| Formula | Symmetry | Theory | ΔEf [eV/atom] |
|---|---|---|---|
| LiTaO2 | P63/mmc | HSE06 | -2.50 |
| half-Heusler YbPtSb | - | r²SCAN | -1.11 |